DFT results

formula  symmetry  functional  main peak of electron energy loss by TDDFT [eV]
rhombohedral MoRe₃Si₄  R3, #146  time-dependent r²SCAN  23.6
Al3SiS6  P-6  time-dependent r²SCAN  18.3
triclinic AlSi  P-1, #2  time-dependent r²SCAN  15.5
hexagonal WIrB₄  P-6m2, #187  time-dependent r²SCAN  26.4
Re6IrPt  P-6m2  time-dependent r²SCAN  29.6
Ru2B3  R-3m  time-dependent r²SCAN  27.7
cubic Si₂₆C₂₇P  F-43m, #216  time-dependent r²SCAN  22.6
MoTc2C2  P63/mmc  time-dependent r²SCAN  28.2